Simulation summary

crystal & system & functional & remark & segregation energy from a substitutional site in bulk Cu (negative if bound) [eV] \\
\hline
Pd solute atom at the [001] symmetric tilt Σ5 (210) grain boundary in face-centred cubic Cu & substituting for Cu 1.1 Å from the boundary plane, one solute atom per 0.86 nm² & r2SCAN & this method missed its lab check & 0.11 \\